hexagonal CaHgGe in P6₃/mmc was studied in r²SCAN, where its V/N equals 24.4 Å^3/atom. monoclinic CsNaZnS₂ in C2/c (uniaxially strained by +1.5% along [100]) was studied in GGA-PBEsol, where its V/N equals 25.8 Å^3/atom. Within r²SCAN, NiPdAuZn3 in I4/mmm (-0.75% biaxial strain in the (110) plane) is found to have a V/N of 13.6 Å^3/atom. hexagonal Ti₃Pd₂PtIn₃ in P6̄2m (uniaxially strained by +2.4% along [0001]) was studied in HISS (remark: doubtful), where its V/N equals 18.1 Å^3/atom. Within r²SCAN, orthorhombic ZnSiP₂ (zinc silicon phosphide) in Aem2 is found to have a V/N of 19.0 Å^3/atom. tetragonal PtAlIn in P4/nmm (uniaxially strained by +1.5% along [100]) was studied in r2SCAN-L, where its V/N equals 19.8 Å^3/atom. Within MACE-MPA-0 (machine-learned potential), tetragonal ScSnO in P4/nmm is found to have a V/N of 18.3 Å^3/atom. Within r²SCAN, hexagonal Zr₅Ge₃ in P6₃/mcm (at a pressure of 6 GPa) is found to have a V/N of 19.0 Å^3/atom.